Simulation summary

| formula | system | theory | remark | result |
|---|---|---|---|---|
| hydroxylated monoclinic HfO2(-111), with 2.3 terminal OH and 2.3 bridging OH per nm² | band of the rock of CH2 bonded to C and Si (mixed with the rock of CH2 bonded to two C; the lower in wavenumber of 2 such; one mode per cell) at the reacting site after the step O-H* + Si(nPr)Cl3 → O-Si(nPr)Cl2* + HCl, 1.3 nm² cell | DFT (PBEsol) | not checked against measurements; the product may have lower forms; rough, from few k-points | infrared intensity per cell, sum of the two in-plane polarizations 43 km/mol |
| amorphous Ga-Zn-O with Ga:Zn = 2:1 | O atom (bonded to 3 Ga at 1.81 to 1.97 Å), defect-free, quenched sample 8 | HSE06 on r2SCAN geometries | such values missed their lab check; a learned potential made the glass | C_Q (e²qQ/h) of ¹⁷O 4.94 MHz |
| Zn2SnO4 (P4122) doped to 3.1×10²¹ cm⁻³ with Ge on the Sn sublattice (25% of sites) | periodic array of neutral dopants, at the undoped r2SCAN lattice, no spin-orbit coupling | DFT (r2SCAN) | not checked against measurements | energy shift of the top of the valence band on doping, with the cores of the host atoms lined up 0.031 eV; unfolded weight at the valence band edge Ev 98 %; VBM weight on Ge 0.1 %; shift of the conduction band minimum on doping, referenced to the host atomic cores -0.023 eV; spectral weight retained by the conduction band edge 99 %; proportion of the CBM wavefunction residing on Ge 6.3 % |
| CN(ads) → C(ads) + N(ads) on NiSi(111) with Ni/Si termination | - | harmonic transition-state theory on optB88-vdW//rev-vdW-DF2 | the same calculation in rev-vdW-DF2 missed its lab check on barriers | lg(k_fwd/s⁻¹) at 200 °C -1.9; lg(k_fwd/s⁻¹) at 300 °C 0.8; lg(k_fwd/s⁻¹) at 400 °C 2.6 |
| Si diffusion along the Σ9 (221)[1-10] symmetric tilt grain boundary in fcc Rh | - | DFT (r2SCAN) | this method missed its lab check | Q = E_f + Em along [1-10] (E_f = 0 if no defect must form) 0.87 eV; Q = E_f + Em along [11-4] (E_f = 0 if no defect must form) 2.63 eV; activation energy in the easiest direction minus the bulk value -1.99 eV; segregation-corrected activation energy difference, Qgb + E_seg − Q_bulk (easiest direction) -2.54 eV |
| gaseous PtI4 | name: platinum tetraiodide | G0W0@ωB97X-D3(BJ)//ωB97X-D3(BJ) | not checked against measurements | binding energy of occupied level 19 counted down from the HOMO, degenerate levels counted once 13.6 eV; binding energy of occupied level 20 counted down from the HOMO, degenerate levels counted once 21.1 eV; binding energy of occupied level 21 counted down from the HOMO, degenerate levels counted once 21.1 eV; binding energy of occupied level 22 counted down from the HOMO, degenerate levels counted once 21.8 eV |
| Ir(MeCp)(chd) adsorbed on Ir(211) precovered with 1.6 (MeCp) per nm² | 1.82 nm² cell, chd: 1,3-cyclohexadiene | optB88-vdW//rev-vdW-DF2 | the same calculation in rev-vdW-DF2 missed its lab check on clean surfaces; an adsorbate's ring lies on the surface, and has nearly left its metal | adsorption energy E_ads (negative = bound) -2.95 eV |
| hydroxylated hexagonal La2O3(0001), with 10.0 OH per nm² | surface O atom (bonded to 3 La, and to Ta of the adsorbate; 0.2 Å below the adsorbate-free surface's top heavy atom) beside the adsorbed product of the step O-H* + O-Ta(NMe2)4* → (O)2Ta(NMe2)3* + HNMe2 (earlier: Ta(NMe2)5 binds at O-H and loses NMe2 as HNMe2), coverage 0.83 per nm² | r2SCAN on r2SCAN+rVV10 geometries | one of several forms of this termination; the surface is metastable, as it has a lower form; the product may have lower forms; a little less sure, as it converged slowly | Bader charge of O with the core hole (hole charge included) -0.79 e |
| HfO2/SiO2 on Si(001) (model 2) | added F atom (bonded to 1 Si at 1.60 Å; 0.7 Å into the amorphous SiO2 from the Si/SiO2 interface at the channel's upper face) at a Si dangling bond (backed by two Si and one O) with added F (charge 0; 0.1 Å into the amorphous SiO2 from the Si/SiO2 interface at the channel's upper face) in a stack | PBEsol ΔSCF on HSE06 geometries | atoms' shifts narrowly missed their lab check; one small model of the interface | F 1s BE (vs. Si VBM, calibrated to one measured peak) 685.85 eV |
| Si adatom on the Si-terminated (112) surface of C11b MoSi2 | top atoms shifted to the lowest form found in the cut's own cell | RPBE + transition-state theory with r2SCAN vibrations | the same calculation in r2SCAN missed its lab check on pure metals' adatoms; a lower path may exist; may depend on the cell's size; this form of the face wouldn't be stable in equilibrium | log10 of the defect diffusion coefficient along [11-1] in cm²/s at 300 °C -8.6 |
| a-In–Ga–Zn–O with cation ratio In:Ga:Zn = 1:1:4 | O atom (bonded to 2 In and 2 Zn; 2.84 Å from the defect) at an O vacancy holding two H (charge +2; as one H on metal and a hydroxyl; the missing O was bonded to 2 In and 2 Zn; nearest metals In at 1.9 Å, Zn at 2.1 Å, Zn at 2.2 Å, Ga at 3.1 Å and In at 3.2 Å) | DFT (r2SCAN) | such values missed their lab check; a learned potential made the glass | C_Q (e²qQ/h) of ¹⁷O 2.10 MHz; electric-field-gradient (EFG) asymmetry η 0.65 |
| amorphous In-Ga-Zn oxide (In:Ga:Zn = 1:3:2) | Ga atom (bonded to 4 O; 3.35 Å from the defect) (the lower in coupling of 2 such) at interstitial H (charge -1; as H on metal; nearest metals Ga at 1.8 Å, In at 1.9 Å, Ga at 3.1 Å, Ga at 3.3 Å and Ga at 3.3 Å) | HSE06 on r2SCAN geometries | such values missed their lab check; a learned potential made the glass; usually not the lowest form at this charge; includes a lasting rearrangement of the glass | ⁷¹Ga quadrupolar coupling constant C_Q -16.5 MHz |
| Ni(dmap)2 adsorbed on Al/Ni-terminated NiAl(110) precovered with 1.8 dmap per nm² | 1.64 nm² cell, dmap: 1-dimethylamino-2-propoxide | optB88-vdW//rev-vdW-DF2 | the same calculation in rev-vdW-DF2 missed its lab check on clean surfaces; the search may have missed a lower arrangement of the layer | adsorption energy E_ads (negative = bound) -1.07 eV |
| loss of H⁺ from [Ru(C2H3O2)(H2O)5]⁺ to give [Ru(C2H3O2)(OH)(H2O)4] in water | ligand, in any protonation state: acetate | PBE0-D3(BJ)/SMD//B3LYP-D4 with no outer waters and a literature proton hydration energy | the same calculation in ωB97M-V/SMD missed its lab check; the method's mean absolute error on like measurements is 4.1 log units | −log₁₀ Ka (T = 25 °C) 12.6 |
| thermal ALD of Ni2Al3 on Al-terminated Ni2Al3(10-11) from NiCp(NO), then Al(N(CH3)2)3, then H2 | doses: 10 Pa for 2 s then 100 Pa for 10 s then 100 Pa for 10 s, with 5 s purges | a mean-field microkinetic model on rev-vdW-DF2 (worse than guessing on published processes) | this model missed its lab check; growth from the precursor alone may be false; the model has no sink for the precursor's carbon, so any that stays limits growth; saturation is unsure, as dense layers rebuild the surface; no growth of Ni2Al3, with solid C favoured; that may be false, as this functional puts deposition too far uphill | net Al atom uptake per ALD cycle at 200 °C 0.00 atoms/nm²; net Ni atom uptake per ALD cycle at 200 °C 0.00 atoms/nm²; net Al atom uptake per ALD cycle at 300 °C 0.00 atoms/nm²; net Ni atom uptake per ALD cycle at 300 °C 0.00 atoms/nm²; net Al atom uptake per ALD cycle at 400 °C 0.00 atoms/nm²; net Ni atom uptake per ALD cycle at 400 °C 0.028 atoms/nm² |
| amorphous SiO2 with 4.1 OH per nm² | reaction O-H* + O-SiH2Me* → (O)2SiHMe* + H2 (later ligand exchange; following O-H* + SiH3Me → O-SiH2Me* + H2; the grafted Si is bonded to one O of the surface), 1.45 nm² cell | transition-state theory on ωB97M-V//r2SCAN+rVV10 | r2SCAN+rVV10 missed its lab check on barriers; one patch of a glass that a learned potential made | log10[k(100 °C)/s⁻¹] -7.4; log10[k(200 °C)/s⁻¹] -3.4; log10[k(300 °C)/s⁻¹] -0.8; log10[k(400 °C)/s⁻¹] 1.1 |
| bare AlN(10-10) | surface Al atom (bonded to 3 N, and to Si of the adsorbate; 0.1 Å above the adsorbate-free surface's top heavy atom) beside the adsorbed product of the step Si2Cl6 → SiCl3* + SiCl3* (SiCl3 = trichlorosilyl), coverage 1.08 per nm² | HSE06 ΔSCF on r2SCAN+rVV10 geometries | its lab check passed, but had no case like this; the product may have lower forms | ΔBE(Al 2p3/2) vs. the substrate peak 1.34 eV |
| reconstructed β-Ga2O3(010) without any termination | recoil ejection of Ga from the surface, kick 25° from the outward normal at a random open azimuth to the Ga atom, which has 4 Ga-O bonds to the surface and lies 0.29 Å below the highest atom, 1.37 nm² cell at 0 K, one trajectory after a recoil of 15.52 eV | r2SCAN molecular dynamics | - | m(Ga) within the atomic spheres at t = 82.35 fs 0.01 μ_B; m(Ga) within the atomic spheres at t = 99.75 fs 0.01 μ_B; m(Ga) within the atomic spheres at t = 118.31 fs 0.03 μ_B; m(Ga) within the atomic spheres at t = 137.75 fs 0.10 μ_B |
| Pd diffusion along the Σ7 (21-30)[0001] symmetric tilt grain boundary in hcp Ru | - | DFT (PBEsol) | the same calculation in r2SCAN missed its lab check | Em of the Pd–vacancy complex on Ru sites, ∥ [0001] 1.95 eV; Em of the Pd–vacancy complex on Ru sites, ∥ [4-510] 2.88 eV; Em(Pd_i) along [0001], interstitial or interstitialcy 2.00 eV |
| hydrolysis of the B-O bond in B(OH)2-OSi(OH)3 (a borosilicate glass cluster model) by water in aqueous solution | 1 further explicit water, in pure water, associative path | B3LYP-D4/C-PCM | this method missed its lab check | ΔG at 25 °C from the lower to the upper of the two points defining the ωB97M-V barrier 79.7 kJ/mol |
| clean GaAs(110) | O atom (bonded to C; one of 2 alike) of intact adsorbed CoCp(CO)2, coverage 0.74 per nm² | HSE06 ΔSCF on r2SCAN+rVV10 geometries | not checked against measurements; less sure, as electrons probably drifted into a level that the hole pulls down | core-level O 1s binding-energy shift (relative to O bonded to C in gaseous CoCp(CO)2) -0.36 eV |
| gas-phase dissociative ionization e⁻ + NbF5(SMe2) → NbF5⁺ + Me2S + 2 e⁻ | - | r2SCAN-D4//ωB97X-D3(BJ) | not checked against measurements | thermodynamic threshold energy at 0 K 14.11 eV |
| zinc oxide (ZnO) | Na–Na complex (Na(Zn)–Na(Zn)), charge -1, spin 1/2, about Cs symmetry, nucleus: Zn with 4 O at 1.96 to 1.98 Å, 4.81 Å from the atom with the most spin, mean of 2 alike | PBEsol on HSE06 geometries | another electronic state than HSE06's | ⁶⁷Zn electric quadrupole coupling e²qQ/h -2.48 MHz; Voronoi spin population of the atom 0.004 electrons |
| a-In–Ga–Zn–O with cation ratio In:Ga:Zn = 2:3:1 | O atom (bonded to 1 In, 1 Ga and 1 Zn at 1.83 to 2.09 Å), defect-free, quenched sample 3 | DFT (r2SCAN) | such values missed their lab check; a learned potential made the glass | C_Q (e²qQ/h) of ¹⁷O 4.29 MHz; electric-field-gradient (EFG) asymmetry η 0.28 |